Computed values

compound & space group & theory & indirect-gap exciton binding energy corrected for screening by lattice polarization [eV] & E$_b$ (lowest exciton, electronic + ionic screening) [eV] & lowest-exciton radius r$_{exc}$ including lattice polarization [angstrom] & relative drop in exciton E$_b$ due to ionic polarisation (lowest state, direct or indirect) [%] & 90th-percentile phonon energy weighted by contribution to ionic screening [meV] \\
\hline
Tl2TeBr4 & I4/mmm & r2SCAN+rVV10 & 0.1352 & 0.1352 & 6.9 & 40 & 23 \\